We ran r2SCAN on Ga on As's site next to O on As's site in zinc-blende GaAs [F-43m] (charge -1, Cs symmetry) and found that its mean distance from O to 3 Ga neighbours (for the defect's O, 64-site cell, one k-point) is 2.027 Å and its net spin moment is 0 μB.